Computed values

HSEsol gives a two-dimensional structure of GaTe (gallium telluride) an ionization potential of 5.8 eV.

PBE+D3(BJ) predicts that a two-dimensional structure of Bi2SeTe2 (two layers, turned 180°, Te over Te) has an ionization potential of 5.2 eV.